Computed values

## Ge5Si7 (space group P3m1), +2% uniaxial strain along [1-100], other dimensions held
HSE06 hybrid DFT results
computed bandgap energy: 0.65 eV

## ScFe5Sn2C2 (space group I4/mmm)
r2SCAN meta-GGA results
remark: not the ground state
electronic density of states near the Fermi level (within about 0.2 eV): 0.650 states/eV per atom
electron spin polarization in an energy window around E_F: -45.31 %
largest local spin magnetic moment μ_spin: 2.504 Bohr magnetons

## Si2GeSn (space group P3m1), +1.5% biaxial strain in the (0001) plane
DFT (PBE) results
average volume per atom: 25.5 A^3/atom

## ZrHfO4 (space group P-4m2)
WC results
remark: doubtful
hole effective mass m_h* harmonically averaged over directions: 1.242 m_0